Task: estimate the r2SCAN with HSE06 band edges result for P on Hf's site in monoclinic HfO2 [P21/c] (in the growth that favours it most).
Answer: defect formation energy E^f for a mid-gap Fermi level 2.72 eV

Task: estimate the DFT (r2SCAN) result for C2HN3 [#36] (at 300 K).
Answer: frequency ω at which the normalized cumulative κL reaches 90% 410 1/cm

Q: What does DFT (r2SCAN) give for barium nitridoborate [#19]?
A: The RMS atomic displacement (N, a axis, 298 K) is 0.125 Å, the root mean square displacement (RMSD) of N along the crystallographic b axis at 298 K is 0.110 Å and the u_rms of N along c at 298 K is 0.132 Å.

Task: estimate the r2SCAN+rVV10 result for Ba2TaO4 [#12].
Answer: DOS at EF 0.11 per eV per atom

Q: What does hybrid DFT (HSE06) give for Cu2AuF8 [P-1]?
A: The theoretical Eg is 0.2 eV.

Q: What does r2SCAN with HSE06 band edges give for Gd at the Cu position in Cu2WO4 [#2] (site 2i at 0.22 0.7 0.4, in the growth that favours it most) (remark: further charges may be stable)?
A: The defect formation energy E^f for a mid-gap Fermi level is 2.98 eV.

Q: What does DFT (r2SCAN) give for the 197Au Mössbauer spectrum of SrMg2AuGe [#107]?
A: The gold quadrupole splitting Δ is -2.22 mm/s, the principal component of the electric field gradient at the gold site is -20.9 ×10²¹ V/m² and the electric field gradient asymmetry η at the gold nucleus is 0.00.

Task: estimate the r2SCAN with HSE06 band edges result for a Cu interstitial in rutile tin(IV) oxide (in the growth that favours it most).
Answer: formation energy at the VBM for charge state +1 -0.10 eV